SG4 predicts that MgCdZn2Te4 in Fmm2 has a calculated bandgap of 1.3 eV.
HSE06 predicts that hexagonal CrIr2 in P-62m, no. 189 has a calculated bandgap of 0.0 eV.
r²SCAN predicts that an orthorhombic LaIrIn2(001) slab in Cmcm, no. 63 (film 12.2 angstroms in thickness) has a calculated bandgap of 0.0 eV.
HISS+SOC gives an orthorhombic Sr2OTe(110) slab in Cmcm, no. 63 (film 8.1 angstroms in thickness) a calculated bandgap of 3.0 eV.
rev-vdW-DF2 predicts that trigonal Rh2Co3Ni in P3m1, no. 156 has a calculated bandgap of 0.0 eV.
HSE06 predicts that monoclinic K2RbAg3O6 in P2/m, no. 10 (remark: doubtful: the step to a band edge, which was taken from another method's bands, may not hold here) has a calculated bandgap of 2.2 eV.
HSE06 gives an orthorhombic HfMoN2(100) slab in Pnma, no. 62 (film 5.4 angstroms in thickness) a calculated bandgap of 0.0 eV.
HISS+SOC predicts that the (110) surface of CaYPt2 in P4/mmm (4.9 Å film) has a calculated bandgap of 0.0 eV.
HISS predicts that a tetragonal ordered CoGa0.75Al0.25(110) slab in P4/mmm, no. 123 (film 4.0 angstroms in thickness) has a calculated bandgap of 0.0 eV.
PBEsol gives a tetragonal Ti2Sn(001) slab in I4/mmm, no. 139 (film 9.0 angstroms in thickness) a calculated bandgap of 0.0 eV.
HSE06 predicts that rhombohedral Pt2AuCu in R-3m, no. 166 has a calculated bandgap of 0.0 eV.
HSE06 predicts that HfTi3Cr2Si4 in Amm2 has a calculated bandgap of 0.0 eV.
HISS predicts that the (001) surface of TiNb10 in C2/m (6.2 Å film) has a calculated bandgap of 0.0 eV.
HSE06 predicts that a (101)-oriented slab of Sc2Sb (thickness of about 7 Å, with substitution of the outermost Sc by Y) has a calculated bandgap of 0.0 eV.
v2-sregTM gives a CsCl-type VTc(110) slab (film 10.6 angstroms in thickness) a calculated bandgap of 0.0 eV.
r²SCAN predicts that a tetragonal V4W5(110) slab in I4/mmm, no. 139 (film 13.0 angstroms in thickness) has a calculated bandgap of 0.0 eV.